crystal, symmetry, method, remark, mixing enthalpy with respect to P4/mmm ZrIr2Co and P4/mmm ZrIr2Fe [meV atom⁻¹]
CoFe2Ir6Zr3, #12, optB88-vdW, doubtful: it includes the strain energy of another functional's geometry, -2.049